Calculated properties

crystal	space group	case	theory	remark	result
Hf3PtSe8	P1	-1% biaxial strain in the (001) plane	rev-vdW-DF2	-	calculated direct band gap 0.338 eV
CNbV2	Cmcm	-	rev-vdW-DF2	-	electronic DOS in a window of about ±0.2 eV centered on the Fermi energy 0.522 states/eV per atom
As3Fe2Ti2Zr2	Imm2	-	DFT (PBEsol)	-	electronic DOS in a window of about ±0.4 eV centered on the Fermi energy 0.803 states/eV per atom; spin polarisation in the vicinity of the Fermi level -20.90 %; largest local magnetic moment (spin contribution) 1.254 μ_B; energy per atom referenced to the Amm2 atomic arrangement 16.08 meV/atom
Sn3HfSSe7	Cm	-0.5% uniaxial strain along [010]	GW (G₀W₀@r2SCAN)	-	calculated direct band gap 1.110 eV
Na2SSe3SnZn	Cm	-	DFT (LDA)	doubtful: the gap is so narrow that the bands may be crossed or inverted	calculated bandgap energy 0.11 eV
CdGeLi2Se2Te2	Fmm2	-	OFR2	doubtful: it includes the strain energy of another functional's geometry	formation enthalpy -0.64 eV/atom
BiIrLaO6	P-31c	-	DFT (r2SCAN)	-	net spin moment 0.11 Bohr magnetons per atom
ordered Mg0.5Zn0.5S0.5Se0.5	P2/m	-	DFT (r2SCAN)	-	ρ 4.560 g/cc; mean distance to the closest neighbouring atom 2.608 angstrom; unit cell dimension a 6.454 angstrom; b-axis length 3.721 angstrom; unit-cell parameter c 6.459 angstrom; conventional-cell β 109.6 deg
Br6CsKU	F-43m	+0.5% biaxial strain in the (111) plane	DFT (PBEsol)	-	unit cell dimension a 10.91 angstrom; ρ 4.555 g/cc; mean distance to the closest neighbouring atom 2.990 angstrom; shortest K–neighbor distance in the first coordination shell 3.842 angstrom; maximum first-shell bond length around potassium 3.867 angstrom; (111) out-of-plane strain -0.341 %
Mg4Zn4S7Se	P3m1	-	hybrid DFT (HSE06)	-	calculated direct band gap 3.136 eV; directionally averaged hole effective mass (harmonic mean) 0.670 m_e
BaCa2Sn	Cmcm	-	BEEF-vdW	-	electronic DOS in a window of about ±0.2 eV centered on the Fermi energy 0.531 states/eV per atom
LaLuO3	P3m1	+1.6% biaxial strain in the (11-20) plane, other dimensions held	vdW-DF-C09	-	electron band mass 1.09 m_e